According to r2SCAN, strontium magnesium tungstate [I4/m, No. 87] has a me* in the ab plane of 1.7 m₀ and an electron effective mass along c of 0.92 m₀.

At the r2SCAN level, Hf2MoSn [P4/mmm] shows a CIELAB lightness of 77, an a* of 1, a CIELAB b* of -2 and a chroma (C*ab) of 2.

At the r²SCAN+SOC level, Co9HfSc2 [R-3m, No. 166] shows a MAE per unit volume of 3.75 MJ/m³, a magnetocrystalline anisotropy (MCA) of 0.41 meV per magnetic atom, an anisotropy field of 11 T, a magnetic hardness parameter κ of 2.46, an upper bound on (BH)_max of 155 kJ/m³ and a spin magnetization of 0.88 T.

At the r2SCAN level, CNb6S2 [P21/c, No. 14] shows an EFG Vzz (C) of 0.64 ×10²¹ V/m², a C-site field-gradient asymmetry parameter of 0.28, an EFG Vzz (S) of 2.17 ×10²¹ V/m², a S-site field-gradient asymmetry parameter of 0.16, a magnitude of CQ(S) of 3.65 MHz and a highest-frequency S NQR line of 1.83 MHz.

According to r2SCAN, CMgScY2 [P4/mmm, No. 123] has an EFG Vzz (Y) of -18.6 ×10²¹ V/m², an Y-site field-gradient asymmetry parameter of 0.11, an EFG Vzz (Sc) of -12.5 ×10²¹ V/m², a Sc-site field-gradient asymmetry parameter of 0.00, a magnitude of CQ(Sc) of 66.4 MHz and a highest-frequency Sc NQR line of 14.2 MHz.

At the r2SCAN level, hexagonal FeGeNi shows a total magnetic moment per atom of 0.0 μB/atom.

According to r2SCAN, Ga2LaRh [Cmcm, No. 63] has a density of states at the Fermi level of 0.51 per eV per atom.

At the r2SCAN level, Cu4La3Y [P4/mmm, No. 123] shows a La 5d partial density of states at the Fermi level per eV per La atom of 0.94, a La 4f partial density of states at the Fermi level per eV per La atom of 0.12, an Y 4d partial density of states at the Fermi level per eV per Y atom of 0.77 and a Cu 3d partial density of states at the Fermi level per eV per Cu atom of 0.11.

According to r2SCAN, Ba3In2Ge2 [Immm] has a 4s orbital population per Ge atom (occupied states) of 1.5, an occupied Ge 4s band center relative to the Fermi level of -7.94 eV, a 4p orbital population per Ge atom (occupied states) of 3.7 and an occupied Ge 4p band center relative to the Fermi level of -1.66 eV.

According to r2SCAN, trinickel carbide [P6322, No. 182] (remark: metallic, and in good metals electrons carry most of the heat) has a B/G ratio of 2.90, a P-wave velocity VP of 6.44 km s⁻¹, a transverse wave speed cT of 3.13 km s⁻¹, a vm of 3.52 km s⁻¹, a ΘD of 494 K and a minimum lattice thermal conductivity κ_min of 1.6 W m⁻¹ K⁻¹.

According to r²SCAN+rVV10, K3La2PaSe6 [C2/m, No. 12] has an EFG Vzz (La) of 3.75 ×10²¹ V/m², a La-site field-gradient asymmetry parameter of 0.01, a magnitude of CQ(La) of 18.7 MHz and a highest-frequency La NQR line of 4.00 MHz.

At the r²SCAN+rVV10 level, BaBiCd2Sb [P3m1, No. 156] shows a N(EF) including spin-orbit coupling of 0.03 per eV per atom.

At the r²SCAN+rVV10 level, AsBa2BiEu2O [I4mm, No. 107] shows a 6s orbital population per Bi atom (occupied states) of 1.7, an occupied Bi 6s band center relative to the Fermi level of -10.66 eV, a 6p orbital population per Bi atom (occupied states) of 4.4, an occupied Bi 6p band center relative to the Fermi level of -2.15 eV, a 4s orbital population per As atom (occupied states) of 1.6 and an occupied As 4s band center relative to the Fermi level of -10.30 eV.

At the r²SCAN+rVV10 level, beryllium selenide [P4/nmm, No. 129] shows a volume per atom of 19 Å³/atom.

At the r2SCAN level, MoSc2 [P4/nmm, No. 129] shows an imaginary dielectric function ε2 (interband only) at 0.5 eV of 85, an imaginary dielectric function ε2 (interband only) at 0.75 eV of 61, an imaginary dielectric function ε2 (interband only) at 1 eV of 43, an imaginary dielectric function ε2 (interband only) at 1.25 eV of 30, an imaginary dielectric function ε2 (interband only) at 1.5 eV of 23 and an imaginary dielectric function ε2 (interband only) at 2 eV of 17.

At the r2SCAN level, the 99Ru nuclear gamma resonance (NGR) spectrum of B4PaRu [Cmmm, No. 65] shows a chemical isomer shift of Ru relative to ruthenium metal of -0.22 mm/s, a quadrupole coupling eQV_zz at the Ru site of -0.11 mm/s, an EFG Vzz (Ru) of -1.46 ×10²¹ V/m² and a Ru-site field-gradient asymmetry parameter of 0.59.